InGaZnO<sub>4</sub> (amorphous, low density, 4.75 g/cm³), O atom (neighbours Zn at 1.89 Å (which has 3 O), Zn at 1.96 Å (4 O), Zn at 2.00 Å (4 O), Zn at 2.04 Å (4 O); 2.74 Å from the defect) at an O vacancy (charge +2; the missing O was bonded to 1 In and 3 Zn; nearest metals Zn at 2.0 Å, Zn at 2.5 Å, In at 2.5 Å, Zn at 2.9 Å and Zn at 3.2 Å); r2SCAN with half a core hole (remark: such values missed their lab check; a learned potential made the glass); shift of the onset of the O K-edge absorption (relative to the same atom without the defect) 0.17 eV; shift of the centroid of the O K-edge absorption (relative to the same atom without the defect) -0.13 eV
a-GaZnO (Ga:Zn = 1:5), O atom (neighbours Zn at 1.97 Å (which has 3 O), Zn at 1.98 Å (4 O), Zn at 1.98 Å (3 O), Zn at 1.98 Å (4 O); 2.65 Å from the defect) at an O vacancy (charge 0; the missing O was bonded to 4 Zn; nearest metals Zn at 1.5 Å, Zn at 1.8 Å, Zn at 1.9 Å, Zn at 2.5 Å and Zn at 3.3 Å); LAK with a full core hole on r2SCAN geometries (remark: such values missed their lab check; a learned potential made the glass); shift of the onset of the O K-edge absorption (relative to the same atom without the defect) -0.05 eV; shift of the centroid of the O K-edge absorption (relative to the same atom without the defect) 0.07 eV
amorphous 3:2:1 indium-gallium-zinc oxide, O atom (of a hydroxyl; neighbours Zn at 1.93 Å (which has 4 O), Zn at 1.94 Å (4 O); H at 0.983 Å; 0.98 Å from the defect) at interstitial H (charge +1; as a hydroxyl; nearest metals Zn at 2.4 Å, Ga at 2.5 Å, Zn at 2.5 Å, In at 2.9 Å and In at 3.1 Å); LAK with a full core hole on r2SCAN geometries (remark: such values missed their lab check; a learned potential made the glass); shift of the onset of the O K-edge absorption (relative to the same atom without the defect) 1.35 eV; shift of the centroid of the O K-edge absorption (relative to the same atom without the defect) 0.92 eV
amorphous 1:4:1 indium-gallium-zinc oxide, O atom (neighbours Ga at 1.84 Å (which has 4 O), Ga at 1.87 Å (4 O), Ga at 1.88 Å (4 O); 2.55 Å from the defect) at an O vacancy (charge 0; the missing O was bonded to 3 Ga; nearest metals Ga at 1.4 Å, Ga at 1.7 Å, Ga at 2.4 Å, Ga at 3.5 Å and In at 3.6 Å); r2SCAN with half a core hole (remark: such values missed their lab check; a learned potential made the glass); shift of the onset of the O K-edge absorption (relative to the same atom without the defect) -0.39 eV; shift of the centroid of the O K-edge absorption (relative to the same atom without the defect) -0.40 eV
a-GaZnO (Ga:Zn = 1:2), O atom (neighbours Zn at 1.86 Å (which has 3 O), Ga at 1.87 Å (4 O), Ga at 1.97 Å (4 O); 2.21 Å from the defect) at an O vacancy (charge +2; the missing O was bonded to 1 Ga and 3 Zn; nearest metals Ga at 2.1 Å, Zn at 2.2 Å, Zn at 2.4 Å, Zn at 3.1 Å and Zn at 3.1 Å); r2SCAN with a full core hole (remark: such values missed their lab check; a learned potential made the glass); shift of the onset of the O K-edge absorption (relative to the same atom without the defect) -0.26 eV; shift of the centroid of the O K-edge absorption (relative to the same atom without the defect) -0.22 eV
In<sub>2</sub>O<sub>3</sub> with an amorphous structure, O atom (neighbours In at 2.00 Å (which has 4 O), In at 2.13 Å (6 O), In at 2.14 Å (6 O); 2.74 Å from the defect) at an O vacancy (charge +2; the missing O was bonded to 4 In; nearest metals In at 2.3 Å, In at 2.5 Å, In at 2.5 Å, In at 2.7 Å and In at 3.7 Å); LAK with a full core hole on r2SCAN geometries (remark: such values missed their lab check; a learned potential made the glass); shift of the onset of the O K-edge absorption (relative to the same atom without the defect) -0.45 eV; shift of the centroid of the O K-edge absorption (relative to the same atom without the defect) 0.13 eV
amorphous In-Ga-Zn oxide (In:Ga:Zn = 4:2:3), O atom (of a hydroxyl; neighbours Ga at 2.11 Å (which has 6 O), In at 2.18 Å (6 O), In at 2.51 Å (6 O); H at 1.008 Å; 1.01 Å from the defect) at interstitial H (charge +1; as a hydroxyl; nearest metals Ga at 2.5 Å, In at 2.5 Å, In at 2.6 Å, Ga at 2.7 Å and In at 2.8 Å); r2SCAN with a full core hole (remark: such values missed their lab check; a learned potential made the glass); shift of the onset of the O K-edge absorption (relative to the same atom without the defect) 1.42 eV; shift of the centroid of the O K-edge absorption (relative to the same atom without the defect) 0.97 eV
amorphous In-Zn oxide (In:Zn = 1:2), O atom (neighbours Zn at 1.97 Å (which has 4 O), Zn at 2.01 Å (4 O), In at 2.15 Å (6 O), Zn at 2.20 Å (4 O); 3.18 Å from the defect) at an O vacancy (charge 0; the missing O was bonded to 2 In and 2 Zn; nearest metals In at 1.7 Å, Zn at 2.1 Å, Zn at 2.4 Å, In at 2.6 Å and Zn at 3.2 Å); LAK with a full core hole on r2SCAN geometries (remark: such values missed their lab check; a learned potential made the glass; it may ionize in a larger cell); shift of the onset of the O K-edge absorption (relative to the same atom without the defect) -0.05 eV; shift of the centroid of the O K-edge absorption (relative to the same atom without the defect) -0.03 eV
a-GaZnO (Ga:Zn = 2:1), O atom (of a hydroxyl; neighbours Ga at 1.84 Å (which has 4 O), Zn at 2.00 Å (4 O); H at 0.973 Å; 0.97 Å from the defect) at interstitial H (charge +1; as a hydroxyl; nearest metals Ga at 2.5 Å, Zn at 2.6 Å, Ga at 3.2 Å, Zn at 3.3 Å and Ga at 3.3 Å); r2SCAN with a full core hole (remark: such values missed their lab check; a learned potential made the glass; includes a lasting rearrangement of the glass); shift of the onset of the O K-edge absorption (relative to the same atom without the defect) 1.18 eV; shift of the centroid of the O K-edge absorption (relative to the same atom without the defect) 0.81 eV
amorphous In-Ga-Zn oxide (In:Ga:Zn = 2:1:3), O atom (neighbours Ga at 1.79 Å (which has 4 O), In at 2.15 Å (6 O), In at 2.16 Å (6 O); 3.67 Å from the defect) at an O vacancy (charge 0; the missing O was bonded to 1 In and 2 Zn; nearest metals In at 1.2 Å, Zn at 2.3 Å, Zn at 2.4 Å, In at 3.0 Å and Zn at 3.1 Å); r2SCAN with a full core hole (remark: such values missed their lab check; a learned potential made the glass; includes a lasting rearrangement of the glass); shift of the onset of the O K-edge absorption (relative to the same atom without the defect) -0.34 eV; shift of the centroid of the O K-edge absorption (relative to the same atom without the defect) -0.01 eV
amorphous 1:2:1 indium-gallium-zinc oxide, O atom (of a hydroxyl; neighbours Ga at 1.87 Å (which has 4 O), Ga at 1.89 Å (5 O); H at 1.016 Å; 1.02 Å from the defect) at interstitial H (charge +1; as a hydroxyl; nearest metals Ga at 2.3 Å, Ga at 2.6 Å, In at 2.7 Å, Ga at 2.8 Å and In at 3.0 Å); r2SCAN with half a core hole (remark: such values missed their lab check; a learned potential made the glass); shift of the onset of the O K-edge absorption (relative to the same atom without the defect) 1.68 eV; shift of the centroid of the O K-edge absorption (relative to the same atom without the defect) 1.37 eV